With r2SCAN meta-GGA, we obtain for In3GaAl3P7 (R3m) ((0001)-plane biaxial strain: +2%) a V/N of 23.3 A^3/atom.
Calculations on Ir2Rh4Al3Ga3 (Pmmm) (+0.8% axial strain in the [100] direction) with HSE06 hybrid DFT yield a V/N of 13.4 A^3/atom.